At the r²SCAN shifted to the HSE06 gap level, PdAuF5 in C2/c, #15 shows a refractive index at 589 nm in a direction 4° from the a axis of 2.17, a b-axis refractive index at 589 nm of 4.39 and a refractive index (589 nm, nearly ⊥ ab plane) of 5.84.